Calculated properties

MgSe3Zn2 [P3m1]
functional: HLE16
conduction-band effective mass: 0.22 m₀

AuNi4 [R-3m]
functional: GGA-PBEsol
remark: without LO-TO splitting
highest phonon wavenumber at q = 0 (without LO–TO splitting): 293 cm^-1

AuFeO2 [R-3m]
functional: r²SCAN
remark: without LO-TO splitting
highest phonon wavenumber at q = 0 (without LO–TO splitting): 625 cm^-1

Bi3O2S3 [I4/mmm]
functional: HISS
calculated direct band gap: 1.112 eV

Sn11C [P3m1]
functional: GGA-PBEsol
remark: without LO-TO splitting
highest phonon wavenumber at q = 0 (without LO–TO splitting): 500 cm^-1

MgS2SeZn2 [P3m1], biaxial ε∥ = -0.5%, (0001) plane
functional: PET-OMat-S (machine-learned potential)
V/N: 22.2 Å3/atom

K2LiNaTe2 [P-4m2]
functional: r²SCAN
one-third of the trace of the high-frequency dielectric tensor: 3.968
polarization-averaged long-wavelength refractive index: 1.992
signed birefringence (nε − nω): -0.033

FLi [P63/mmc]
functional: PBE0
calculated band gap: 10.66 eV
experimental value: FLi (Fm-3m): band gap 13.6 eV (direct, at zone centre)

AgAl2Au2Sr [C2/m]
functional: r²SCAN
lattice constant a: 7.637 Å
unit cell dimension b: 4.429 Å
cell length c: 7.512 Å
crystallographic density Dx: 8.409 g cm⁻³
average nearest-neighbor distance: 2.746 Å
mean interatomic distance between silver and its 12 nearest neighbouring atoms: 2.902 Å

Hg3MgSeTe3 [R3m]
functional: HISS
V/N: 32.8 Å3/atom

GeH6K2Si [Pm]
functional: mBJ
conduction-band effective mass: 0.86 m₀

S3Sb2Sc2Te3 [R-3m]
functional: rVV10
calculated band gap: 0.00 eV

C4HfSi2Ti [P3m1]
functional: r2SCAN+D3(BJ)
ΔEf: -0.19 eV/atom

Na3NbS2Se2 [Fmm2]
functional: GGA-PBEsol
V/N: 23.7 Å3/atom

AsBa2Cl2SbSr2 [P2/m]
functional: GGA-PBEsol
bulk elastic modulus: 26 GPa

Al4As2InSb3 [Cm]
functional: PET-OMAD-S+D3(BJ) (machine-learned potential)
bulk elastic modulus: 58 GPa

In2Pd [Fm-3m]
functional: r²SCAN
calculated band gap: 0.00 eV

VMoSiGe [Pmm2]
functional: GGA-PBEsol
electronic density of states near the Fermi level (within about 0.2 eV): 0.667 states/eV per atom
isotropic shear modulus μ (Hill approximation): 55.74 GPa
Young's modulus (Voigt–Reuss–Hill average): 152.0 GPa
isotropic Poisson ratio (VRH): 0.364
isotropic aggregate VP: 6.010 km/s
transverse elastic wave velocity in the polycrystal: 2.782 km/s

CaLaNbO6Zn [P1]
functional: HISS+SOC
calculated direct band gap: 5.881 eV

Ag2S3Si [Cc], -3% [010] uniaxial strain
functional: MS0
calculated direct band gap: 1.870 eV

Hg2MgS4Zn [Cm]
functional: r²SCAN
bulk elastic modulus: 62 GPa

O6RuSrTe [P312], -0.8% [0001] uniaxial strain
functional: DFT-LDA
largest on-site spin moment: 1.399 μB

Al3AsGaSb3 [P3m1], uniaxial strain ∥ [0001]: +2.4%, transverse dimensions constant
functional: HSE
calculated direct band gap: 0.237 eV
energy relative to the unstrained structure: 6.175 meV/atom
σ_uniaxial (tensile > 0): 2.933 GPa

8H-SZn, biaxial ε∥ = -1.2%, (10-10) plane
functional: HISS
calculated band gap: 3.98 eV
experimental value: unstrained SZn (8H, P63mc): band gap 3.83 eV

IrMoTiV [F-43m]
functional: r²SCAN
ΔEf: -0.59 eV/atom

Ba3CdRh6Zn2 [C2/m]
functional: HISS
electronic density of states near the Fermi level (within about 0.4 eV): 0.302 states/eV per atom
alloy formation enthalpy from the R-3m parent compounds BaRh2Zn and BaRh2Cd: 7.386 meV/atom

K2Li2Se4Ti [C222], under +1.5% shear between [100] and [001]
functional: AM05
energy relative to the unstrained structure: 0.218 meV/atom
shear stress: 0.171 GPa

Au2GaSnSr [Imm2]
functional: DFT-LDA
remark: doubtful: it includes the strain energy of another functional's geometry
ΔEf: -0.57 eV/atom

RuW [R3]
functional: GGA-PBEsol
remark: doubtful
phonon contribution to the basal-plane electrical resistivity at 300 K: 279.2 μΩ·cm
phonon-induced electrical resistivity in the c direction at 300 K: 328.0 μΩ·cm
electron-phonon mass enhancement parameter λ: 1.557
conduction-electron mean free path at 300 K: 1.033 nm

AuIrPdTi [I-4m2]
functional: GGA-PBEsol
Debye temperature (elastic): 328.4 K

PdTi2W [P4/mmm]
functional: HSE
bulk elastic modulus: 186 GPa

BaBiCaSn [Pmmm]
functional: PET-OMat-S (machine-learned potential)
max. Γ phonon freq. (computed cell): 152.8 cm^-1